First-principles data

clean (110) surface of tungsten, surface W atom (bonded to 10 W, and to 2 C of the adsorbate; level with the adsorbate-free surface's top heavy atom; one of 2 alike) beside intact adsorbed 3-hexyne, adsorbed at an areal density of 0.88/nm²
functional: RPBE ΔSCF on r²SCAN+rVV10 geometries
remark: its lab check passed, but had no case like this
core-level W 4f7/2 binding energy (from the Fermi level, calibrated to one measured line): 31.36 eV
core-level W 4f7/2 binding-energy shift (relative to the substrate's own line): -0.04 eV